DFT results

Compound, Symmetry, Functional, Optical absorption per unit volume of a small spherical particle in water between 400 and 700 nm [μm²/μm³], Optical absorption per unit volume of a small spherical particle in water between 700 and 1350 nm [μm²/μm³]
YRu4Sb12, "Im-3, #204", r²SCAN, 7.5, 2.8
Ca2AgAl7, P4mm, r²SCAN, 9.3, 4.6
Sr3In5, Cmcm, r²SCAN, 14, 4.1
La4Rh2Au, I-42d, r²SCAN, 15, 5.3